Calculated properties

niobium [Im-3m], interstitial Cl at the 1/2⟨111⟩ screw dislocation, Burgers vector 1/2⟨111⟩, line along ⟨111⟩, one defect per 8.5 Å of line by PBEsol -> shortest interatomic distance to Cl at the core 2.34 angstrom, Löwdin charge on Cl at the dislocation core 0.40 e, core-centre distance of the minimum-energy site 1.4 angstrom, excess Voronoi volume of its most stable site in the clean dislocation core 2.1 %